| Compound | Space group | Case | Functional | Result |
|---|---|---|---|---|
| intermetallic Co12Ni | #148 | - | r2SCAN | density 9.07 g/cm³; energy above competing phases 16 meV/atom; cohesive energy 4.71 eV/atom; states at Fermi level 0.87 per eV per atom |
| Sr2Y2Se5 (strontium yttrium selenide) | #62 | - | r2SCAN | energy of formation -2.27 eV per atom |
| NbSeO4 | #1 | - | r²SCAN+rVV10 | net moment 0.00 μB per atom |
| MgCr3S4 (magnesium chromium sulfide) | #15 | element: Cr | r²SCAN+U+V | mean U by linear response in r2SCAN 5.91 eV; mean V to the ligands by linear response in r2SCAN 0.28 eV |
| CuPtSe2 | C2/m | - | r²SCAN+rVV10 | volume 19.1 Å³ per atom |
| intermetallic Zr3TaMn3 | #183 | - | r2SCAN | density 8.07 g/cm³; energy above competing phases 57 meV/atom; cohesive energy 5.01 eV/atom; states at Fermi level 0.92 per eV per atom |
| ordered In0.5Al0.5N | #33 | - | HSE06 | energy of formation -0.70 eV per atom |
| Pd5Ag2Si3 (palladium silver silicide) | #123 | - | r2SCAN | energy of formation -0.37 eV per atom |